First-principles data

r2SCAN+rVV10 gives Cs4Ca3InBr12 in Im-3m an electron density of states mass of 2.4 m_e, an effective density of conduction states at 300 K of 9.2e+19 per cm³, a distance to the next conduction band of its spin of 2.55 eV, a hole mass of 2.2 m_e, a hole density of states mass of 3.7 m_e and an effective density of valence states at 300 K of 1.8e+20 per cm³.
DFT (r2SCAN) gives LaS₃H₃ in P6₃/m, no. 176 an electron density of states mass of 1.4 m_e, an effective density of conduction states at 300 K of 4.4e+19 per cm³, a distance to the next conduction band of 0.21 eV, a hole mass of 0.76 m_e, a hole density of states mass of 0.78 m_e and an effective density of valence states at 300 K of 1.7e+19 per cm³.
DFT (r2SCAN) gives HfNaCsF₆ in P-31c, no. 163 an electron density of states mass of 0.59 m_e, an effective density of conduction states at 300 K of 1.1e+19 per cm³, a distance to the next conduction band of 0.67 eV, a hole mass of 6.9 m_e, a hole density of states mass of 5.0 m_e and an effective density of valence states at 300 K of 2.8e+20 per cm³.
DFT (r2SCAN) gives ThVO4F in C2/m an electron density of states mass of 2.1 m_e, an effective density of conduction states at 300 K of 7.6e+19 per cm³, a distance to the next conduction band of 0.10 eV, a hole mass of 4.0 m_e, a hole density of states mass of 4.7 m_e and an effective density of valence states at 300 K of 2.5e+20 per cm³.
DFT (r2SCAN) predicts that spinel CdIn2O4 in Fd-3m has an electron density of states mass of 0.20 m_e, an effective density of conduction states at 300 K of 2.3e+18 per cm³, a distance to the next conduction band of 4.14 eV, a hole mass of 5.4 m_e, a hole density of states mass of 27 m_e and an effective density of valence states at 300 K of 3.5e+21 per cm³.
r2SCAN+rVV10 gives Np₂MgRb₂S₆ in C2/m, no. 12 an electron density of states mass of 9.2 m_e, an effective density of conduction states at 300 K of 7e+20 per cm³, a distance to the next conduction band of its spin of 0.04 eV, a hole mass of 24 m_e, a hole density of states mass of 16 m_e and an effective density of valence states at 300 K of 1.6e+21 per cm³.
r2SCAN+rVV10 gives C₅H₂Br₂S₃ in P2₁/c, no. 14 an electron density of states mass of 2.2 m_e, an effective density of conduction states at 300 K of 8.1e+19 per cm³, a distance to the next conduction band of 0.11 eV, a hole mass of 6.9 m_e, a hole density of states mass of 9.2 m_e and an effective density of valence states at 300 K of 7.1e+20 per cm³.
r2SCAN+rVV10 predicts that C₈H₁₀CdClN₅O₂S₂ in P2₁, no. 4 has an electron density of states mass of 2.3 m_e, an effective density of conduction states at 300 K of 8.7e+19 per cm³, a distance to the next conduction band of 0.21 eV, a hole mass of 5.9 m_e, a hole density of states mass of 6.4 m_e and an effective density of valence states at 300 K of 4e+20 per cm³.
DFT (r2SCAN) gives Fr2ZnF4 in I4/mmm an electron density of states mass of 0.38 m_e, an effective density of conduction states at 300 K of 5.8e+18 per cm³, a distance to the next conduction band of 1.84 eV, a hole mass of 4.4 m_e, a hole density of states mass of 15 m_e and an effective density of valence states at 300 K of 1.4e+21 per cm³.
DFT (r2SCAN) gives Ga₂SrB₂O₇ in Cmcm, no. 63 an electron density of states mass of 0.43 m_e, an effective density of conduction states at 300 K of 7.1e+18 per cm³, a distance to the next conduction band of 2.33 eV, a hole mass of 5.0 m_e, a hole density of states mass of 8.1 m_e and an effective density of valence states at 300 K of 5.8e+20 per cm³.
DFT (r2SCAN) predicts that RhMgLiF₆ in P4₂nm, no. 102 has an electron density of states mass of 9.2 m_e, an effective density of conduction states at 300 K of 7.1e+20 per cm³, a distance to the next conduction band of 0.00 eV, a hole mass of 29 m_e, a hole density of states mass of 25 m_e and an effective density of valence states at 300 K of 3.1e+21 per cm³.
r2SCAN+rVV10 gives InCsBr₃ in P-1, no. 2 an electron density of states mass of 1.9 m_e, an effective density of conduction states at 300 K of 6.7e+19 per cm³, a distance to the next conduction band of 1.15 eV, a hole mass of 2.3 m_e, a hole density of states mass of 4.8 m_e and an effective density of valence states at 300 K of 2.7e+20 per cm³.
DFT (r2SCAN) gives NaN₂HO₆ in C2/c, no. 15 an electron density of states mass of 20 m_e, an effective density of conduction states at 300 K of 2.3e+21 per cm³, a distance to the next conduction band of 0.00 eV, a hole mass of 17 m_e, a hole density of states mass of 13 m_e and an effective density of valence states at 300 K of 1.1e+21 per cm³.
r2SCAN+rVV10 gives C₁₀H₁₆N₂O₃S₄ in C2/c, no. 15 an electron density of states mass of 8.9 m_e, an effective density of conduction states at 300 K of 6.6e+20 per cm³, a distance to the next conduction band of 0.00 eV, a hole mass of 24 m_e, a hole density of states mass of 16 m_e and an effective density of valence states at 300 K of 1.6e+21 per cm³.
r2SCAN+rVV10 predicts that Ag₂CeK₂Se₄ in C2/m, no. 12 has an electron density of states mass of 27 m_e, an effective density of conduction states at 300 K of 3.4e+21 per cm³, a distance to the next conduction band of 0.00 eV, a hole mass of 1.2 m_e, a hole density of states mass of 2.6 m_e and an effective density of valence states at 300 K of 1.1e+20 per cm³.
r2SCAN+U gives K₄Fe₄P₅O₂₀ in Cc, no. 9 an electron density of states mass of 17 m_e, an effective density of conduction states at 300 K of 1.7e+21 per cm³, a distance to the next conduction band of its spin of 0.06 eV, a hole density of states mass of 18 m_e, an effective density of valence states at 300 K of 1.9e+21 per cm³ and a distance to the next valence band of its spin of 1.36 eV.
r2SCAN+U gives CrSnO(BO3) in Pnma an electron density of states mass of 1.4 m_e, an effective density of conduction states at 300 K of 4.3e+19 per cm³, a distance to the next conduction band of its spin of 0.22 eV, a hole mass of 1.5 m_e, a hole density of states mass of 2.4 m_e and an effective density of valence states at 300 K of 9.1e+19 per cm³.
r2SCAN+rVV10 gives ordered CsI₀.₂Br₀.₈ in Immm, no. 71 an electron density of states mass of 0.38 m_e, an effective density of conduction states at 300 K of 5.8e+18 per cm³, a distance to the next conduction band of 0.55 eV, a hole mass of 1.6 m_e, a hole density of states mass of 5.5 m_e and an effective density of valence states at 300 K of 3.2e+20 per cm³.
DFT (r2SCAN) gives Rb2SrP2O7 in C2/c an electron density of states mass of 0.48 m_e, an effective density of conduction states at 300 K of 8.4e+18 per cm³, a distance to the next conduction band of 0.93 eV, a hole mass of 5.9 m_e, a hole density of states mass of 6.0 m_e and an effective density of valence states at 300 K of 3.7e+20 per cm³.
r2SCAN+rVV10 gives Sr6Si2NBr in Fm-3m an electron density of states mass of 0.36 m_e, an effective density of conduction states at 300 K of 5.5e+18 per cm³, a distance to the next conduction band of 0.00 eV, a hole mass of 0.12 m_e, a hole density of states mass of 0.33 m_e and an effective density of valence states at 300 K of 4.7e+18 per cm³.
DFT (r2SCAN) gives Ba₄HF₂₄P₃ in P-1, no. 2 an electron density of states mass of 0.63 m_e, an effective density of conduction states at 300 K of 1.3e+19 per cm³, a distance to the next conduction band of 0.88 eV, a hole mass of 4.2 m_e, a hole density of states mass of 12 m_e and an effective density of valence states at 300 K of 9.8e+20 per cm³.
DFT (r2SCAN) gives TcNa₃O₅ in P3₁21, no. 152 an electron density of states mass of 11 m_e, an effective density of conduction states at 300 K of 9e+20 per cm³, a distance to the next conduction band of 0.03 eV, a hole mass of 26 m_e, a hole density of states mass of 29 m_e and an effective density of valence states at 300 K of 3.9e+21 per cm³.
DFT (r2SCAN) predicts that ReNaRb₂O₄ in I-4, no. 82 has an electron density of states mass of 1.8 m_e, an effective density of conduction states at 300 K of 6.1e+19 per cm³, a distance to the next conduction band of 0.38 eV, a hole mass of 6.4 m_e, a hole density of states mass of 15 m_e and an effective density of valence states at 300 K of 1.5e+21 per cm³.
r2SCAN+U gives Cu7V6O19 in P-1 an electron density of states mass of 8.9 m_e, an effective density of conduction states at 300 K of 6.7e+20 per cm³, a distance to the next conduction band of its spin of 0.28 eV, a distance to the conduction bottom of the other spin of 0.01 eV, a hole mass of 9.1 m_e and a hole density of states mass of 7.4 m_e.